Computed values

Formula  System  Theory  Remark  Oxygen-17 quadrupolar coupling C_Q [MHz]
a-InGaZnO4 cooled at a rate of 270 × 10¹² K/s  O atom (bonded to 1 In and 3 Zn at 1.97 to 2.11 Å), no defects, quench #6  HSE06 on r²SCAN geometries  such values missed their lab check; a learned potential made the glass  1.60